{"formula": "interface between AlCr and HfSiO₄", "xc": "r2SCAN with HSE06 band edges", "remark": "a learned potential made the glass; doubtful", "hole injection barrier [eV]": 4.91}
{"formula": "Au3Co on amorphous HfO2", "xc": "r2SCAN with HSE06 band edges", "remark": "a learned potential made the glass; doubtful", "hole injection barrier [eV]": 3.02}
{"formula": "interface between PbSn and ZrO₂", "xc": "r2SCAN with HSE06 band edges", "remark": "a learned potential made the glass; doubtful", "hole injection barrier [eV]": 3.61}